First-principles data

Cu$_2$CdSiS$_3$Se [#8], (010) face, d$_{slab}$ = 15.5 Å by PBEsol -> surface energy 0.59 J/m^2
Pb$_7$S$_5$Se$_2$ [#2], (010) face, d$_{slab}$ = 8.5 Å by SevenNet-l3i5 (machine-learned potential) -> surface energy 0.31 J/m^2
Nb$_2$SC MAX phase, (11-20) face, d$_{slab}$ = 8.2 Å by PET-OMat-S (machine-learned potential) -> surface energy 1.88 J/m^2
Ti2TaFe [P4/mmm], (110) surface, 10.5 Å film by PBEsol -> surface energy 2.38 J/m^2
YPt$_2$Cu [#139], (100) face, d$_{slab}$ = 4.1 Å by HSE06 (remark: doubtful: it includes the strain energy of another functional's geometry) -> surface energy 1.52 J/m^2
V2Pd [P4/nmm], (100) surface, 4.4 Å film by PBEsol -> surface energy 2.49 J/m^2
LuVO$_3$ perovskite, (001) face, d$_{slab}$ = 5.1 Å by WC (remark: doubtful: it includes the strain energy of another functional's geometry) -> surface energy 1.64 J/m^2
Eu [P63/mmc], (10-10) surface, 9.9 Å film by HSE06 (remark: doubtful: it includes the strain energy of another functional's geometry) -> surface energy 0.37 J/m^2